Simulation summary

Within a learned potential, on a structure that the potential relaxed and DFT didn't, SrScHfAs3 [P3m1] is found to have a volume by a learned potential, on a structure that it relaxed and DFT didn't of 22.91 Å³ per atom, a formation energy by a learned potential, on a structure that it relaxed and DFT didn't of -1.332 eV per atom and an energy above rivals by a learned potential, on a structure that it relaxed and DFT didn't of 42 meV per atom.
WAu2Se4 [#121] was studied in a learned potential, on a structure that the potential relaxed and DFT didn't, where its volume by a learned potential, on a structure that it relaxed and DFT didn't equals 24.91 Å³ per atom, its formation energy by a learned potential, on a structure that it relaxed and DFT didn't equals -0.104 eV per atom and its energy above rivals by a learned potential, on a structure that it relaxed and DFT didn't equals 176 meV per atom.
Within a learned potential, on a structure that the potential relaxed and DFT didn't, ReAlBaNaO6 [#216] is found to have a volume by a learned potential, on a structure that it relaxed and DFT didn't of 11.37 Å³ per atom, a formation energy by a learned potential, on a structure that it relaxed and DFT didn't of -2.468 eV per atom and an energy above rivals by a learned potential, on a structure that it relaxed and DFT didn't of 117 meV per atom.
HfPtCu [Pnma] was studied in a learned potential, on a structure that the potential relaxed and DFT didn't, where its volume by a learned potential, on a structure that it relaxed and DFT didn't equals 15.98 Å³ per atom, its formation energy by a learned potential, on a structure that it relaxed and DFT didn't equals -0.764 eV per atom and its energy above rivals by a learned potential, on a structure that it relaxed and DFT didn't equals 22 meV per atom.
Within a learned potential, on a structure that the potential relaxed and DFT didn't, Sc4Ba3O9 [#176] is found to have a volume by a learned potential, on a structure that it relaxed and DFT didn't of 14.42 Å³ per atom, a formation energy by a learned potential, on a structure that it relaxed and DFT didn't of -3.579 eV per atom and an energy above rivals by a learned potential, on a structure that it relaxed and DFT didn't of 53 meV per atom.
Within a learned potential, on a structure that the potential relaxed and DFT didn't, ZnBaSbTe4 [#12] is found to have a volume by a learned potential, on a structure that it relaxed and DFT didn't of 35.74 Å³ per atom, a formation energy by a learned potential, on a structure that it relaxed and DFT didn't of -0.758 eV per atom and an energy above rivals by a learned potential, on a structure that it relaxed and DFT didn't of 66 meV per atom.
Within a learned potential, on a structure that the potential relaxed and DFT didn't, Mg2HBO4 [#40] is found to have a volume by a learned potential, on a structure that it relaxed and DFT didn't of 13.74 Å³ per atom, a formation energy by a learned potential, on a structure that it relaxed and DFT didn't of -2.616 eV per atom and an energy above rivals by a learned potential, on a structure that it relaxed and DFT didn't of 81 meV per atom.
Within a learned potential, on a structure that the potential relaxed and DFT didn't, VNiSn [F-43m] is found to have a volume by a learned potential, on a structure that it relaxed and DFT didn't of 16.51 Å³ per atom, a formation energy by a learned potential, on a structure that it relaxed and DFT didn't of -0.130 eV per atom and an energy above rivals by a learned potential, on a structure that it relaxed and DFT didn't of 136 meV per atom.
Within a learned potential, on a structure that the potential relaxed and DFT didn't, Ta2CoS6 [#143] is found to have a volume by a learned potential, on a structure that it relaxed and DFT didn't of 18.49 Å³ per atom, a formation energy by a learned potential, on a structure that it relaxed and DFT didn't of -0.921 eV per atom and an energy above rivals by a learned potential, on a structure that it relaxed and DFT didn't of 45 meV per atom.
Within a learned potential, on a structure that the potential relaxed and DFT didn't, Co2BaNaO6 [#123] is found to have a volume by a learned potential, on a structure that it relaxed and DFT didn't of 11.15 Å³ per atom, a formation energy by a learned potential, on a structure that it relaxed and DFT didn't of -1.376 eV per atom and an energy above rivals by a learned potential, on a structure that it relaxed and DFT didn't of 298 meV per atom.
ZnTc4W2Hf3 [#123] was studied in a learned potential, on a structure that the potential relaxed and DFT didn't, where its volume by a learned potential, on a structure that it relaxed and DFT didn't equals 16.37 Å³ per atom, its formation energy by a learned potential, on a structure that it relaxed and DFT didn't equals -0.291 eV per atom and its energy above rivals by a learned potential, on a structure that it relaxed and DFT didn't equals 48 meV per atom.
Within a learned potential, on a structure that the potential relaxed and DFT didn't, NiTi2B3 [#63] is found to have a volume by a learned potential, on a structure that it relaxed and DFT didn't of 9.44 Å³ per atom, a formation energy by a learned potential, on a structure that it relaxed and DFT didn't of -0.860 eV per atom and an energy above rivals by a learned potential, on a structure that it relaxed and DFT didn't of 31 meV per atom.
Within a learned potential, on a structure that the potential relaxed and DFT didn't, CaAgO2 [#12] is found to have a volume by a learned potential, on a structure that it relaxed and DFT didn't of 13.38 Å³ per atom, a formation energy by a learned potential, on a structure that it relaxed and DFT didn't of -1.618 eV per atom and an energy above rivals by a learned potential, on a structure that it relaxed and DFT didn't of 91 meV per atom.
BeYH2BO5 [#14] was studied in a learned potential, on a structure that the potential relaxed and DFT didn't, where its volume by a learned potential, on a structure that it relaxed and DFT didn't equals 8.21 Å³ per atom, its formation energy by a learned potential, on a structure that it relaxed and DFT didn't equals -2.681 eV per atom and its energy above rivals by a learned potential, on a structure that it relaxed and DFT didn't equals 46 meV per atom.
Within a learned potential, on a structure that the potential relaxed and DFT didn't, AlAu6Si [#1] is found to have a volume by a learned potential, on a structure that it relaxed and DFT didn't of 16.97 Å³ per atom, a formation energy by a learned potential, on a structure that it relaxed and DFT didn't of -0.010 eV per atom and an energy above rivals by a learned potential, on a structure that it relaxed and DFT didn't of 117 meV per atom.
Within a learned potential, on a structure that the potential relaxed and DFT didn't, MnCoSe3 [#29] is found to have a volume by a learned potential, on a structure that it relaxed and DFT didn't of 18.50 Å³ per atom, a formation energy by a learned potential, on a structure that it relaxed and DFT didn't of -0.581 eV per atom and an energy above rivals by a learned potential, on a structure that it relaxed and DFT didn't of 46 meV per atom.
Within a learned potential, on a structure that the potential relaxed and DFT didn't, Ga5Mn3Y4 [#166] is found to have a volume by a learned potential, on a structure that it relaxed and DFT didn't of 19.38 Å³ per atom, a formation energy by a learned potential, on a structure that it relaxed and DFT didn't of -0.423 eV per atom and an energy above rivals by a learned potential, on a structure that it relaxed and DFT didn't of 122 meV per atom.
Within a learned potential, on a structure that the potential relaxed and DFT didn't, Cu2Bi2O5 [#84] is found to have a volume by a learned potential, on a structure that it relaxed and DFT didn't of 13.36 Å³ per atom, a formation energy by a learned potential, on a structure that it relaxed and DFT didn't of -0.938 eV per atom and an energy above rivals by a learned potential, on a structure that it relaxed and DFT didn't of 86 meV per atom.
Within a learned potential, on a structure that the potential relaxed and DFT didn't, SnZrHfO5 [#15] is found to have a volume by a learned potential, on a structure that it relaxed and DFT didn't of 15.48 Å³ per atom, a formation energy by a learned potential, on a structure that it relaxed and DFT didn't of -2.968 eV per atom and an energy above rivals by a learned potential, on a structure that it relaxed and DFT didn't of 300 meV per atom.
Within a learned potential, on a structure that the potential relaxed and DFT didn't, Al2BeB8C8 [#156] is found to have a volume by a learned potential, on a structure that it relaxed and DFT didn't of 8.75 Å³ per atom, a formation energy by a learned potential, on a structure that it relaxed and DFT didn't of -0.061 eV per atom and an energy above rivals by a learned potential, on a structure that it relaxed and DFT didn't of 95 meV per atom.
ReCr2C [#166] was studied in a learned potential, on a structure that the potential relaxed and DFT didn't, where its volume by a learned potential, on a structure that it relaxed and DFT didn't equals 10.96 Å³ per atom, its formation energy by a learned potential, on a structure that it relaxed and DFT didn't equals 0.017 eV per atom and its energy above rivals by a learned potential, on a structure that it relaxed and DFT didn't equals 81 meV per atom.
Within a learned potential, on a structure that the potential relaxed and DFT didn't, SiONH [P-62c] is found to have a volume by a learned potential, on a structure that it relaxed and DFT didn't of 12.48 Å³ per atom, a formation energy by a learned potential, on a structure that it relaxed and DFT didn't of -1.641 eV per atom and an energy above rivals by a learned potential, on a structure that it relaxed and DFT didn't of 29 meV per atom.
Within a learned potential, on a structure that the potential relaxed and DFT didn't, NbGaFeLiO6 [#29] is found to have a volume by a learned potential, on a structure that it relaxed and DFT didn't of 10.95 Å³ per atom, a formation energy by a learned potential, on a structure that it relaxed and DFT didn't of -2.332 eV per atom and an energy above rivals by a learned potential, on a structure that it relaxed and DFT didn't of 81 meV per atom.
Within a learned potential, on a structure that the potential relaxed and DFT didn't, Ga4AgY5 [#83] is found to have a volume by a learned potential, on a structure that it relaxed and DFT didn't of 23.50 Å³ per atom, a formation energy by a learned potential, on a structure that it relaxed and DFT didn't of -0.587 eV per atom and an energy above rivals by a learned potential, on a structure that it relaxed and DFT didn't of 56 meV per atom.